DFT results

crystal & symmetry & case & method & remark & result & experimental value \\
\hline
ZrTiN2 & P3m1 & neutral N vacancy, 36-atom cell, from the pure elements & PBEsol & doubtful: it includes the strain energy of another functional's geometry & formation enthalpy 3.65 eV & - \\
ZrO2 & C2/m & neutral O vacancy (site 2 of 4), 36-atom cell & PBE0@PBE & - & computed maximum gap around the Fermi energy 4.153 eV; computed energy separation between the highest filled and lowest empty states 2.739 eV & ZrO2 (phase not stated): band gap 5.8 eV (gate oxide) \\
ordered Sn0.5Si0.5O2 & Cmmm & Bi substitutional on Sn, site fraction 1/4 & PBEsol & - & substitution energy E_sub 3.44 eV & - \\
Ge3Si5 & P3m1 & neutral Si vacancy (site 4 of 5), 32-atom cell & vdW-DF-C09 & - & total magnetic moment per cell 0.001 μB; largest local spin magnetic moment μ_spin 0.000 μB & - \\
NaBiS2 & R-3m & (11-20) surface, 8.0 Å film & LAK & - & E_vac − E_CBM 2.75 eV & - \\
Au3In & Pmmn & Cd substitutional on In, with 25% cadmium & PBEsol & - & density of states within about 0.4 eV of the Fermi energy 0.308 states/eV per atom & - \\
orthorhombic Ag3Sn & - & (100) facet, 9.8 Å thin film & PBE & - & density of states within about 0.2 eV of the Fermi energy 0.260 states/eV per atom & - \\
AgSe & F-43m & (110) surface, 19.0 Å film & MACE-MPA-0 (machine-learned potential) & - & surface energy 0.17 J/m2 & - \\